Calculated properties

PW91 run on rock salt gallium mononitride, +1.6% uniaxial strain along [111], other dimensions held (remark: doubtful: the gap is so narrow that the bands may be inverted) finished: mean electron effective mass = 0.21 m_e; vs experimental value: unstrained GaN (wurtzite, P63mc): electron mass = 0.2 m_e (300 K)
PET-OMAD-S (machine-learned potential) run on YSc₂Al₂N₅ (space group R3m), R3m order with 30% unlike pairs finished: energy relative to the R3m order with 20% unlike pairs = -4.094 meV/atom
GGA-PBE run on W₂CuAl₅ (space group P4/mmm), -1.6% biaxial strain in the (110) plane finished: computed band gap = 0.00 eV
GGA-PBEsol run on ScV₃As₅ (space group P6̄2m), at 2 GPa finished: lattice constant a = 7.889 Å, lattice constant c = 3.695 Å, density = 4.773 g/cm³, mean distance to the nearest neighbour = 2.361 Å, shortest distance from Sc to its first shell of neighbours = 2.646 Å, longest distance from Sc to its first shell of neighbours = 2.646 Å